Crystal & Case & Method & Remark & Result \\
\hline
β-Si$_{3}$N$_{4}$(0001) with mixed OH/NH termination (6.0 and 6.0 groups per nm², respectively) & reaction O-H* + HfCp(OMe)3 → O-Hf(OMe)3* + CpH (HfCp(OMe)3 = (cyclopentadienyl)trimethoxohafnium), surface cell area 1.50 nm², p = 10 Pa & transition-state theory on optB88-vdW//r2SCAN+rVV10 & r2SCAN+rVV10 missed its lab check on sticking probabilities; a higher saddle may lie on the way; the slab has a lower form; with estimated vibrations & log10 of the net turnover frequency in s⁻¹ at 150 °C, neglecting competing reactions -0.6; log10 of the net turnover frequency in s⁻¹ at 250 °C, neglecting competing reactions -1.4; log10 of the net turnover frequency in s⁻¹ at 350 °C, neglecting competing reactions -2.0; log10 of the net turnover frequency in s⁻¹ at 450 °C, neglecting competing reactions -2.3 \\
amorphous SiO2 with 4.1 OH per nm² & reaction O-[C3H9Si]* + Ta(NMe2)5 → O-Ta(NMe2)4* + [C3H9Si]NMe2 (Ta(NMe2)5 = pentakis(dimethylamido)tantalum) at a full inhibitor layer of (dimethylamino)trimethylsilane (bound by SiMe3(NMe2) + H* → SiC3H9* + C2H7N; 2.8 per nm²), less one molecule per cell,, 1.45 nm² cell, gas at 10 Pa & transition-state theory on rev-vdW-DF2//r2SCAN+rVV10 & not checked against measurements; a higher saddle may lie on the way; one patch of a glass that a learned potential made; the slab has a lower form; with estimated vibrations & log10 of the net turnover frequency in s⁻¹ at 150 °C, neglecting competing reactions -35.2; log10 of the net turnover frequency in s⁻¹ at 250 °C, neglecting competing reactions -29.4; log10 of the net turnover frequency in s⁻¹ at 350 °C, neglecting competing reactions -25.4 \\